Ta-Ir-Co compound Ta2IrCo3 (#166) by DFT-HSE06 => computed band gap 0.0 eV
titanium gallium nitride (Ti2GaN) (#194) by DFT-r2SCAN => phonon-limited resistivity at 300 K 22 μΩ cm